Computed values

| Formula | Symmetry | Functional | Result |
|---|---|---|---|
| hexagonal Ca₂Cu₃Ge | P6₃/mmc, no. 194 | DFT-r2SCAN | calcium 3d density of states at the Fermi energy per eV per calcium atom 0.56; copper 3d density of states at the Fermi energy per eV per copper atom 0.10; germanium 4s density of states at the Fermi energy per eV per germanium atom 0.028; germanium 4p density of states at the Fermi energy per eV per germanium atom 0.37 |
| Sc2GaAlC | P4/mmm | DFT-r2SCAN | scandium 3d density of states at the Fermi energy per eV per scandium atom 0.17; gallium 4s density of states at the Fermi energy per eV per gallium atom 0.002; gallium 4p density of states at the Fermi energy per eV per gallium atom 0.12; aluminum 3p density of states at the Fermi energy per eV per aluminum atom 0.041; carbon 2p density of states at the Fermi energy per eV per carbon atom 0.034 |
| tetragonal SrNiRuB₂ | I4̄m2, no. 119 | DFT-r2SCAN | strontium 4d density of states at the Fermi energy per eV per strontium atom 0.12; nickel 3d density of states at the Fermi energy per eV per nickel atom 0.12; ruthenium 4d density of states at the Fermi energy per eV per ruthenium atom 0.10; boron 2p density of states at the Fermi energy per eV per boron atom 0.11 |
| filled skutterudite NdOs₄As₁₂ | - | DFT-r2SCAN | neodymium 5d density of states at the Fermi energy per eV per neodymium atom 0.15; osmium 5d density of states at the Fermi energy per eV per osmium atom 0.89; arsenic 4s density of states at the Fermi energy per eV per arsenic atom 0.012; arsenic 4p density of states at the Fermi energy per eV per arsenic atom 0.37 |
| tetragonal La₂Cu₄ZnAl₃ | P4̄m2, no. 115 | DFT-r2SCAN | lanthanum 5d density of states at the Fermi energy per eV per lanthanum atom 1.46; lanthanum 4f density of states at the Fermi energy per eV per lanthanum atom 0.095; copper 3d density of states at the Fermi energy per eV per copper atom 0.13; zinc 3d density of states at the Fermi energy per eV per zinc atom 0.012; aluminum 3p density of states at the Fermi energy per eV per aluminum atom 0.75 |
| TiAg3Au6 | P21/m | DFT-r2SCAN | titanium 3d density of states at the Fermi energy per eV per titanium atom 1.26; silver 4d density of states at the Fermi energy per eV per silver atom 0.034; gold 5d density of states at the Fermi energy per eV per gold atom 0.085 |
| Sr2CaLa | P4mm | DFT-r2SCAN | strontium 4d density of states at the Fermi energy per eV per strontium atom 0.41; calcium 3d density of states at the Fermi energy per eV per calcium atom 0.37; lanthanum 5d density of states at the Fermi energy per eV per lanthanum atom 1.26; lanthanum 4f density of states at the Fermi energy per eV per lanthanum atom 0.071 |
| hexagonal Pr₈CoGa₃ | P6₃mc, no. 186 | DFT-r2SCAN | praseodymium 5d density of states at the Fermi energy per eV per praseodymium atom 0.30; cobalt 3d density of states at the Fermi energy per eV per cobalt atom 0.16; gallium 4s density of states at the Fermi energy per eV per gallium atom 0.010; gallium 4p density of states at the Fermi energy per eV per gallium atom 0.16 |